{"compound": "intermetallic Ag3Cu5", "space_group": "Cmmm", "method": "r2SCAN", "E_form [eV atom⁻¹]": 0.12}